Simulation summary

formula	space group	experiment	method	result
AgSO4·H2O	P-1	-	r2SCAN meta-GGA	average volume per atom 11.2 A^3/atom
GaHf$_{2}$	I4/mcm	superconducting temperature = 0.21 K (C16 (Al2Cu type))	PBEsol with spin–orbit coupling	λ$_{ep}$ 0.50; share of the total EPC constant due to the three lowest-frequency phonon branches 27 %; critical temperature for superconductivity 0.92 K; T$_{c}$ (anisotropic) 1.0 K; superconducting transition temperature from the McMillan formula 1.0 K; Allen–Dynes T$_{c}$ 1.1 K